First-principles data

dissociation of an isolated WHCl$_{3}$ molecule into WCl$_{3}$ and H⁻ upon capture of a free electron by ωB97M-V//ωB97X-D3(BJ) (remark: not checked against measurements) → thermochemical threshold at 0 K 2.06 eV
gas-phase reaction Al2(CH3CH2CH2CH2)2(CH3)4 → 2 Al(CH3CH2CH2CH2)(CH3)2 by CCSD(T)//PBE0-D3(BJ) (remark: not checked against measurements) → ΔH$_{diss}$(298 K) 83.3 kJ mol⁻¹